Simulation summary

Q: What does r²SCAN+rVV10 give for the reaction MoO2Cl2 → MoOCl2* + O* on Mo(110) with a (2×1) overlayer of 0.5 ML O in threefold hollow sites (1.12 nm² cell)?
A: The Bader charge of the reacting O atom at the transition state is -1.08 e.

Task: estimate the transition-state theory on r²SCAN+rVV10 result for bis(1-dimethylamino-2-propoxo)copper adsorbed on methylated amorphous SiO2 (a model of SiOCH), with 2.8 Si-CH3 and 1.4 OH per nm² (1.45 nm² cell, gas at 10 Pa) (remark: not checked against measurements; one patch of a glass that a learned potential made; the slab may have a lower form).
Answer: log10 of the equilibrium fractional coverage by the intact molecule, ignoring reactions (250 °C) -2.4

Q: What does optB88-vdW//r²SCAN+rVV10 give for H2O adsorbed on a full inhibitor layer of acetic acid (bound by AcOH + OH* → C2H3O2* + H2O; 4.1 per nm²) on amorphous MoO3 with 4.1 OH/nm² (model of the native oxide on Mo) (1.46 nm² cell) (remark: r2SCAN+rVV10 missed its lab check on layers' densities and losses; one patch of a glass that a learned potential made)?
A: The molecular adsorption energy (negative if bound) is -0.42 eV.

Task: estimate the rev-vdW-DF2//r²SCAN+rVV10 result for the reaction Ru(tmm)(CO)3 → Ru(tmm)(CO)2* + CO (Ru(tmm)(CO)3 = tricarbonyl(trimethylenemethane)ruthenium) on chlorinated monoclinic HfO2(-111), with 2.3 terminal Cl and 6.9 bridging Cl per nm² (1.31 nm² cell) (remark: r2SCAN+rVV10 missed its lab check on barriers; includes the strain of a crowded layer).
Answer: activation barrier (from the adsorbed state) 1.85 eV and transition-state energy (relative to the separated reactants) 1.42 eV

Q: What does transition-state theory on r²SCAN+rVV10 give for TiBr4 adsorbed on a full inhibitor layer of aniline (bound by aniline → C6H6N* + ½ H2; 1.9 per nm²) on Ru(0001) (clean surface) (1.57 nm² cell, gas at 10 Pa) (remark: not checked against measurements; with estimated vibrations)?
A: The log10 of the equilibrium fractional coverage by the intact molecule, ignoring reactions (400 °C) is -2.3.

Q: What does r²SCAN+rVV10 give for the reaction Ru(EtCp)2 → C14H17Ru* + H* (by C-H scission; Ru(EtCp)2 = bis(ethylcyclopentadienyl)ruthenium) at a full inhibitor layer of butanethiol (bound by BuSH → C4H9S* + ½ H2; 5.9 per nm²), less one molecule per cell, on Cu(100) (clean surface) (1.01 nm² cell) (remark: the reference layer relaxed to a lower form)?
A: The reacting C-H distance at the transition state is 1.87 Å, the reacting H-Cu distance at the transition state is 1.46 Å and the reacting C-Cu distance at the transition state is 2.07 Å.

Q: What does transition-state theory on optB88-vdW//r²SCAN+rVV10 give for the reaction Hf(NMe2)4 → C8H23HfN4* + H* (by C-H scission, with the H going to the surface's N; Hf(NMe2)4 = tetrakis(dimethylamido)hafnium) on bare cubic TaN(100), distorted (1.54 nm² cell, gas at 10 Pa) (remark: r2SCAN+rVV10 missed its lab check on sticking probabilities; a structure isn't fully relaxed; includes a rearrangement of the surface; its electronic state is in doubt; the ideal slab's distortion is peculiar to this cell; with estimated vibrations)?
A: The log10 of the rate constant of the reaction from the adsorbed state in s⁻¹ (250 °C) is -0.8.

Q: What does rev-vdW-DF2//r²SCAN+rVV10 give for the reaction [C3H5O]* + Hf(NMe2)4 → NMe2* + [C3H5O]Hf(NMe2)3 (Hf(NMe2)4 = tetrakis(dimethylamido)hafnium) at a full inhibitor layer of acetone (bound by acetone → C3H5O* + ½ H2; 4.7 per nm²) on W(110) (clean surface) (1.48 nm² cell) (remark: not checked against measurements)?
A: The transition-state energy (relative to the separated reactants) is 1.40 eV, the activation barrier (from the adsorbed state) is 2.06 eV, the reaction energy (from the separated reactants to the adsorbed products) is -0.05 eV and the reaction energy (from the separated reactants to the separated products) is 0.75 eV.

Q: What does transition-state theory on HSE06-D3(BJ)//r²SCAN+rVV10 give for the reaction [C4H10O3P]* + Ru(tmm)(CO)3 → [C4H10O3P]Ru(tmm)(CO)2* + CO (Ru(tmm)(CO)3 = tricarbonyl(trimethylenemethane)ruthenium) at a full inhibitor layer of butylphosphonic acid (bound by BuPO3H2 + OH* → PC4H10O3* + H2O; 4.7 per nm²) on amorphous Ta2O5 surface bearing 4.7 OH groups per nm² (1.27 nm² cell, gas at 10 Pa) (remark: not checked against measurements; a higher saddle may lie on the way; from a constrained structure, not a true saddle; one patch of a glass that a learned potential made; the slab has a lower form; with estimated vibrations)?
A: The Arrhenius activation energy of the reaction from the adsorbed state (250 °C) is 2.91 eV, the log10 of the rate constant of the reaction from the adsorbed state in s⁻¹ (250 °C) is -15.2, the log10 of the reverse rate constant in s⁻¹ (250 °C) is 9.5 and the log10 of the reaction probability per collision (250 °C) is -29.0.

Task: estimate the RPBE//r²SCAN+rVV10 result for the reaction MoO2(acac)2 → MoO2(acac)* + acac* (MoO2(acac)2 = bis(acetylacetonato)dioxomolybdenum) on clean (100)-oriented TiN surface (1.78 nm² cell) (remark: not checked against measurements).
Answer: reaction energy (from the separated reactants to the adsorbed products) -1.43 eV

Q: What does optB88-vdW//r²SCAN+rVV10 give for the reaction Si-H* + Hf(OiPr)4 → Si-Hf(OiPr)3* + iPrOH (Hf(OiPr)4 = tetraisopropoxohafnium) on Si(100)-(2×1) with two H per dimer, one on each dimer atom (2.36 nm² cell) (remark: r2SCAN+rVV10 missed its lab check on barriers)?
A: The activation barrier (from the adsorbed state) is 1.16 eV and the transition-state energy (relative to the separated reactants) is 0.12 eV.

Q: What does rev-vdW-DF2//r²SCAN+rVV10 give for the reaction [C9H21NO3Si]H* + Hf(NMe2)4 → [C9H21NO3Si]Hf(NMe2)3* + HNMe2 (Hf(NMe2)4 = tetrakis(dimethylamido)hafnium) at a full inhibitor layer of (3-aminopropyl)triethoxysilane (bound by APTES → SiC9H22NO3* + H*; 1.7 per nm²) on amorphous Si3N4, surface groups: 4.3 NH2/nm² + 4.3 NH/nm² (1.16 nm² cell) (remark: not checked against measurements; its edge-sharing tetrahedra may be unusually reactive; one patch of a glass that a learned potential made; the reference layer relaxed to a lower form; the slab has a lower form)?
A: The reaction energy (from the separated reactants to the adsorbed products) is -0.13 eV.